DFT results

tetragonal Fe₅Co₂Pd₃ [P4/mmm, no. 123] | r2SCAN | density of states at the Fermi level: 0.449 states/eV per atom | spin polarisation near the Fermi level: -45.26 % | largest spin moment on one atom: 3.322 μB
rhombohedral Al₂PBi [R3̄m, no. 166], +2.4% biaxial strain in the (0001) plane, other dimensions held | PBE | density of states at the Fermi level: 0.426 states/eV per atom | mean Fermi velocity: 9.347 10⁵ m/s
MoN [P63/mmc], -2% biaxial strain in the (0001) plane | revPBE | density of states at the Fermi level: 0.371 states/eV per atom | energy relative to the unstrained cell: 18.72 meV/atom | mean in-plane stress, positive in tension: -15.15 GPa
hexagonal IrNiSi [P6₃/mmc, no. 194] | revPBE | density of states at the Fermi level: 0.593 states/eV per atom